We ran PBEsol ΔSCF on r2SCAN+rVV10 geometries on a surface Hf atom (bonded to 5 O, and to O of the adsorbate; 1.4 Å below the adsorbate-free surface's top heavy atom) beside reacted W(CO)6 (turned into C6H2NO6W (with NH2 from the slab, on Hf)) on aminated m-HfO<sub>2</sub>(001) with 3.8 bridging NH<sub>2</sub>/nm² and 3.8 bridging OH/nm² (0.95 nm⁻² coverage) (remark: its lab check passed, but had no case like this; the surface is metastable, as it has a lower form; its calibration, in a metal, may not carry over; other products may be lower; less sure for a transition metal in a compound) and found that its Hf 4f7/2 binding energy (referenced to the vacuum level of the adsorbate-free surface, calibrated to one measured line) is 20.36 eV.